{"formula": "SrPd2 intermetallic", "sg": "No. 194", "xc": "r²SCAN", "Pd–Pd nearest-neighbor distance [Å]": 2.76, "first-neighbor distance r(Sr–Pd) [Å]": 3.24}
{"formula": "FePt8Ga2 intermetallic", "sg": "No. 12", "xc": "r²SCAN", "V/N [Å³ per atom]": 15}
{"formula": "NaTl2Sc3F12", "sg": "R-3m", "xc": "r2SCAN+SOC", "spin-splitting energy ΔE (VB) [meV]": 0.00, "α (VB spin splitting) [eV Å]": 0.00, "SOC-induced conduction-band spin splitting [meV]": 0.00, "SOC-induced spin-splitting parameter α (conduction band) [eV Å]": 0.00}
{"formula": "Mg2Pd4InSn", "sg": "R-3m", "xc": "r²SCAN", "compression modulus [GPa]": 124}
{"formula": "Sc2Ni2Ga", "sg": "Cmmm", "xc": "r²SCAN", "abs. cross section per particle volume (small sphere in water, 400–700 nm) [μm²/μm³]": 17, "abs. cross section per particle volume (small sphere in water, 700–1350 nm) [μm²/μm³]": 5.4}
{"formula": "NaTlPb2Br6 (sodium thallium lead bromide)", "sg": "No. 146", "xc": "r2SCAN shifted to the HSE06 gap+SOC", "theoretical absorption onset energy minus bandgap [eV]": 0.04, "threshold energy for direct absorption of 10 per micrometer [eV]": 3.13, "optical absorption coefficient for vertical transitions at a wavelength of 589 nm [per μm]": 0.00, "theoretical maximum power conversion efficiency of a 0.5 μm thick solar cell from direct absorption [%]": 13.5}
{"formula": "Mg2BiH (magnesium bismuth hydride)", "sg": "No. 62", "xc": "r²SCAN", "electron density-of-states effective mass [m0]": 0.40, "effective density of states in the conduction band at room temperature [cm^-3]": 6.4e+18, "energy distance from the lowest conduction band to the next [eV]": 0.27, "effective hole mass [m0]": 0.30, "density of states effective mass of holes [m0]": 0.59, "valence band effective density of states Nv at room temperature [cm^-3]": 1.1e+19}
{"formula": "Li2NiPdCd2In2", "sg": "No. 115", "xc": "r²SCAN", "optical reflectivity R at 450 nm [%]": 52, "optical reflectivity R at 550 nm [%]": 54, "optical reflectivity R at 633 nm [%]": 56, "optical reflectivity R at 650 nm [%]": 56}
{"formula": "Pt3CuZn4 intermetallic", "sg": "No. 139", "xc": "r²SCAN", "mean Pt Bader volume [Å³]": 18.6, "mean Cu Bader volume [Å³]": 12.1, "mean Zn Bader volume [Å³]": 10.7}
{"formula": "Ba6As2P", "sg": "No. 14", "xc": "r2SCAN+rVV10", "V/N [Å³ per atom]": 44}
{"formula": "TiPd4Cu intermetallic", "sg": "No. 12", "xc": "r²SCAN", "remark": "metallic, and in good metals electrons carry most of the heat", "K/μ": 3.26, "longitudinal speed of sound [km/s]": 4.94, "transverse sound velocity [km/s]": 2.31, "Debye velocity [km/s]": 2.60, "Debye temperature TD [K]": 318, "minimum lattice thermal conductivity κ_min [W m-1 K-1]": 0.90}
{"formula": "CuAsS2", "sg": "No. 33", "xc": "r²SCAN", "valence-band separation Ev1 − Ev2 [eV]": 0.00}
{"formula": "SiH3Te", "sg": "No. 2", "xc": "r2SCAN+rVV10", "E_hull [meV atom⁻¹]": 51, "E_coh [eV atom⁻¹]": 2.85, "density [g/cm³]": 2.87, "ΔHf (incl. SOC) [eV atom⁻¹]": 0.019}
{"formula": "KZnFeF6 (potassium zinc iron fluoride)", "sg": "No. 74", "xc": "r2SCAN+U", "hole mass along the a-axis [m0]": 1.1, "hole mass parallel to the c-axis [m0]": 1.9, "hole effective mass along b [m0]": 3.9}
{"formula": "ordered Ta0.25Nb0.75Zn2", "sg": "No. 156", "xc": "r²SCAN", "intraband plasma frequency [eV]": 2.37, "vF,rms [×10⁵ m/s]": 2.80, "product of resistivity and mean free path [×10⁻¹⁶ Ω m²]": 31.8, "smallest intraband plasma frequency [eV]": 2.23, "largest intraband plasma frequency [eV]": 2.63, "product of resistivity and electron mean free path along the most favourable axis [×10⁻¹⁶ Ω m²]": 29.9}
{"formula": "Cs3Sr(BO3)2", "sg": "P-3m1", "xc": "r²SCAN", "enthalpy of formation [eV atom⁻¹]": -2.3}